compound, symmetry, system, functional, remark, result
orthorhombic PtSi, Pnma, -, PBEsol, -, longest Si–neighbour distance in the first coordination sphere 2.858 Å
orthorhombic TiSi, Cmmm, uniaxially strained by +0.5% along [001], PBE, -, longest Si–neighbour distance in the first coordination sphere 2.842 Å; average lateral strain -0.214 %
monoclinic GeSiN2O, Cm, biaxially strained by -1.5% in the (001) plane, PBE, -, longest Si–neighbour distance in the first coordination sphere 1.745 Å; strain component in the direction normal to (001) 0.344 %
monoclinic CoIrGeSi, P2_1, biaxially strained by -1.5% in the (001) plane, PBE, doubtful, longest Si–neighbour distance in the first coordination sphere 3.114 Å
monoclinic ordered Ge0.5Si0.5O2, C2, uniaxially strained by -1.5% along [100], PBE, -, longest Si–neighbour distance in the first coordination sphere 1.647 Å; average lateral strain 0.428 %
orthorhombic ordered BaSi1.5Ge0.5, Imm2, -, PBEsol, -, longest Si–neighbour distance in the first coordination sphere 2.555 Å
IrCoSi2, P21, +2.4% uniaxial strain along [001], PBE, -, longest Si–neighbour distance in the first coordination sphere 3.004 Å; average lateral strain -0.831 %
orthorhombic TaTiSiGe, Pmm2, uniaxially strained by -1% along [010], r2SCAN, -, longest Si–neighbour distance in the first coordination sphere 2.719 Å; average lateral strain 0.295 %
Pt2Ru2GeSi3, Pm, -3% biaxial strain in the (001) plane, r2SCAN, -, longest Si–neighbour distance in the first coordination sphere 2.731 Å; strain component in the direction normal to (001) 2.726 %
Co4NiSi10, Immm, at 2 GPa, r2SCAN, -, longest Si–neighbour distance in the first coordination sphere 2.674 Å; ΔV/V0 -1.002 %
C49 TiSi2, -, biaxially strained by +1% in the (010) plane, PBE, -, longest Si–neighbour distance in the first coordination sphere 2.824 Å; strain component in the direction normal to (010) -0.625 %
ZrTi2VSi4, Pmmm, at 6 GPa, r2SCAN, -, longest Si–neighbour distance in the first coordination sphere 2.917 Å; ΔV/V0 -4.059 %
Si4CGe3, Amm2, +1.6% uniaxial strain along [010], PBEsol, -, longest Si–neighbour distance in the first coordination sphere 2.312 Å; average lateral strain -0.441 %
orthorhombic Na2SiO3, Cmc2_1, biaxially strained by +2.4% in the (010) plane, PBEsol, -, longest Si–neighbour distance in the first coordination sphere 1.698 Å; strain component in the direction normal to (010) -1.968 %
monoclinic TiZrGe2Si2, C2, biaxially strained by +1% in the (001) plane, r2SCAN, -, longest Si–neighbour distance in the first coordination sphere 3.386 Å; strain component in the direction normal to (001) -0.376 %
TiTaSi2, Pm, at 5 GPa, r2SCAN, -, longest Si–neighbour distance in the first coordination sphere 2.923 Å; ΔV/V0 -3.060 %
Si8CGe7, Amm2, +1% uniaxial strain along [100], r2SCAN, -, longest Si–neighbour distance in the first coordination sphere 2.419 Å; average lateral strain -0.198 %
orthorhombic Si2GeO6, C222, -, LDA, -, longest Si–neighbour distance in the first coordination sphere 1.612 Å
monoclinic Ni2Pd2SiGe3, Pm, uniaxially strained by -1.5% along [100], r2SCAN, -, longest Si–neighbour distance in the first coordination sphere 2.714 Å; average lateral strain 0.580 %
monoclinic CrFeSiGe, P2_1, biaxially strained by -0.5% in the (100) plane, PBEsol, -, longest Si–neighbour distance in the first coordination sphere 2.602 Å; strain component in the direction normal to (100) 0.346 %
monoclinic ordered Sn0.4Si0.6, Cm, biaxially strained by -2% in the (001) plane, r2SCAN, -, longest Si–neighbour distance in the first coordination sphere 2.613 Å; strain component in the direction normal to (001) 1.387 %
orthorhombic ordered Zr0.5Ti0.5Si2, F222, biaxially strained by +0.8% in the (010) plane, r2SCAN, -, longest Si–neighbour distance in the first coordination sphere 3.324 Å; strain component in the direction normal to (010) -0.176 %
Ti2SiGe, Pmmm, +2.4% biaxial strain in the (100) plane, PBE, -, longest Si–neighbour distance in the first coordination sphere 2.992 Å; strain component in the direction normal to (100) -2.112 %
monoclinic SnGe7Si4, Cm, biaxially strained by -0.75% in the (010) plane, PBE, -, longest Si–neighbour distance in the first coordination sphere 2.548 Å; strain component in the direction normal to (010) 0.351 %
monoclinic NiTi7Si8, Cm, biaxially strained by -1.5% in the (001) plane, PBE, -, longest Si–neighbour distance in the first coordination sphere 3.110 Å; strain component in the direction normal to (001) 1.976 %
monoclinic SnGe2Si3N8, C2/m, uniaxially strained by +3.6% along [100], PBEsol, -, longest Si–neighbour distance in the first coordination sphere 2.025 Å; average lateral strain -0.655 %
monoclinic ordered Ge0.25Si0.75, Cm, biaxially strained by -1% in the (001) plane, PBEsol, -, longest Si–neighbour distance in the first coordination sphere 2.406 Å; strain component in the direction normal to (001) 0.466 %